Calculated properties

Formula & Symmetry & Functional & States at the Fermi level per eV per atom of its element (Nb 4d) & States at the Fermi level per eV per atom of its element (Ge 4s) & States at the Fermi level per eV per atom of its element (Ge 4p) & States at the Fermi level per eV per atom of its element (P 3p) \\
\hline
Nb$_{10}$Ge$_{6}$P & P$\bar{3}$1m & r2SCAN & 0.74 & 0.011 & 0.10 & 0.067 \\